Computed values

DFT (r2SCAN) predicts that the (110) surface of tetragonal CoRh in I4₁/amd, no. 141 (5.1 Å thick film) has a total magnetic moment per atom of 1.60 μB/atom.
r2SCAN+SOC gives neutral V_Ta in tetragonal PtRuTa₂ in I4/mmm, no. 139 (supercell size: 32 atoms) a DOS near EF (about ±0.4 eV) of 0.689 states/eV per atom.
hybrid DFT (HSE06) gives a (101)-cut slab of ScY₃Mg₂ (approximately 14 Å in thickness, {301}-oriented in the parent tetragonal frame, calcium in place of the outermost magnesium) a calculated bandgap of 0.00 eV.
hybrid DFT (HSE06) predicts that the (100) surface of orthorhombic Sc₂S₂Se in Immm, no. 71 (7.4 Å thick film) has an ionization energy of 5.68 eV.
SG4 gives neutral Ni_Al (next to 6 Al, 1 Ni, 3 Pt and 4 Ru) in rhombohedral Al₄NiPtRu₂ in R3̄m, no. 166 (supercell size: 32 atoms) (remark: doubtful: the average over energy may be far from the value at the Fermi level itself, and can even change the other way) a DOS near EF (about ±0.4 eV) of 0.410 states/eV per atom.
hybrid DFT (HSE06) predicts that the (001) surface of monoclinic RhCu₂Se₄ in P2/m, no. 10 (11.4 Å thick film) has a calculated bandgap of 0.00 eV.
DFT (PBEsol) gives the (111) surface of Ca6Mg2O in Fm-3m (5.8 Å film) a work function of 3.32 eV.
hybrid DFT (HSE06) gives tetragonal AlInSrTe₄ in P4/nbm, no. 125 a heat of formation of -0.95 eV atom⁻¹.
hybrid DFT (HSE06) predicts that the (0001) surface of hexagonal Cu₃Pd₃Cr in P6₃/m, no. 176 (8.8 Å thick film) (remark: not the ground state) has a work function of 4.74 eV.
hybrid DFT (HSE06) predicts that S_O (3-fold site) in M-type TaLuO₄ (sublattice concentration 1/16) has a substitutional energy of 4.36 eV.
PBEsol+SOC gives O substituting for F in rutile MgF2 in P42/mnm (12.5% O) a cell spin magnetic moment of 1 Bohr magnetons, a largest on-site spin moment of 0.721 Bohr magnetons and a largest magnitude of the atomic orbital moment μL of 0.008 Bohr magnetons.
DFT (PBEsol) predicts that orthorhombic ordered PbS₀.₅Se₀.₅ in Cmmm, no. 65 has an arithmetic mean of the Voigt and Reuss shear moduli of 31.43 GPa, a Hill Young's modulus EH of 79.60 GPa and a ν (Hill average) of 0.266.
DD-RSH-CAM predicts that Se substituting for O in CaAu2O4 in I41/a (1 in 16) has a calculated maximum bandgap in the neighbourhood of the Fermi energy of 3.367 eV and a calculated E_gap (HOMO-LUMO) of 3.367 eV.
hybrid DFT (HSE06) gives a neutral Sn interstitial in InSnSe3 in P-1 (30-atom cell, from the pure elements) (remark: doubtful: it includes the strain energy of another functional's geometry) an E_form of -0.32 eV.
DFT (LDA) gives the (001) surface of monoclinic InHBr in C2/m, no. 12 (17.9 Å thick film) an electron affinity (EA) of 3.30 eV.
DFT (PBEsol) predicts that rhombohedral NiPdF₂ in R3̄m, no. 166 (remark: without LO-TO splitting) has a highest Γ-point phonon frequency of 369 cm-1.
rVV10 gives Sb4S3SeTe2 in Cm a unit cell dimension a of 7.171 Å, a cell length b of 4.137 Å and a c-axis lattice parameter of 19.28 Å.
MACE-MPA-0 (machine-learned potential) gives rhombohedral ordered Mg₀.₄Cd₀.₆Se₀.₂Te₀.₈ in R3m, no. 160 a bulk modulus K of 35 GPa.
OFR2 predicts that the (110) surface of cubic ZnNiRuSc in F4̄3m, no. 216 (4.3 Å thick film) has a work function of 3.44 eV.
hybrid DFT (HSE06) predicts that Cd_Si (site 1 of 8) in 24R-SiC (x_Cd = 12.5%) has a calculated E_gap (HOMO-LUMO) of 0.000 eV.
DFT (PBEsol) predicts that tetragonal La₂MgP₂ in P4/mbm, no. 127 has a bulk modulus K of 73 GPa.
TASK gives Ir_Si in cubic SrSiO₃ in Pm3̄m, no. 221 (x_Ir = 12.5%) a cell spin magnetic moment of 0.989 Bohr magnetons and a largest on-site spin moment of 0.529 Bohr magnetons.
DFT (PBEsol) gives Nb substituting for Ti in Ti3Pd in Pm-3n (1 in 24) a DOS near EF (about ±0.4 eV) of 1.264 states/eV per atom.
DFT (PBEsol) gives monoclinic Ni₂PtPdSi₂ in P2₁/m, no. 11 an atomic volume of 12.5 A^3/atom.
HISS+SOC gives a 2D slab of monoclinic Bi₂OS₂ in C2/m, no. 12 (number of layers: 1) an ionization energy of 6.17 eV.
PET-OMat-S (machine-learned potential) predicts that the (001) surface of orthorhombic Ga₂NiBa in Cmcm, no. 63 (10.6 Å thick film) has an E_surf of 0.66 J/m².
DFT (r2SCAN) gives the (100) surface of monoclinic Al₃Ga₈ in C2/m, no. 12 (4.3 Å thick film) an E_surf of 0.67 J/m².
MACE-MPA-0 (machine-learned potential) predicts that hexagonal Ga₂PdPtZr₂ in P6̄m2, no. 187 has a softest optical mode frequency at q = 0 (negative if unstable) of -31.98 cm-1.
BEEF-vdW predicts that In substituting for Sn (4-fold site) in LaAg2Sn2 in P4/nmm (25% In) has a DOS near EF (about ±0.4 eV) of 0.458 states/eV per atom.
DFT (r2SCAN) gives a neutral Ti vacancy (12-fold site) in TiW in R3 (32-atom cell) an average outward movement of the atoms coordinating the defect site of -0.040 Å and a greatest distance moved by any host atom of 0.306 Å.
r2SCAN+D3(BJ) predicts that Nb_Sn (site 1 of 2) in trigonal PtSn₂HfSe₈ in P3m1, no. 156 (sublattice concentration 1/6) (remark: doubtful) has a substitutional energy of -1.12 eV.
PET-OMat-S (machine-learned potential) gives Ga_Sn (5-fold site) in orthorhombic Sn₃AuPd₄Ba₂ in C222, no. 21 (sublattice concentration 1/9) a substitutional energy of 0.00 eV.